Simulation summary

Crystal  Symmetry  Functional  Cell volume per atom [Å³/atom]
Sr4Au4BiSb3  P-43m  SevenNet-0 (machine-learned potential)  29.6